DFT results

When In4AuAg (space group I422, #97) is calculated with LDA, the formation energy referenced to the I4/mcm phases of AgIn2 and AuIn2 is -6.300 meV/atom.